Computed values

- WSnS4, aluminum-for-tin substitution in a sheet, 1 out of 6: DFT (PBEsol) energy of substitution -1.01 eV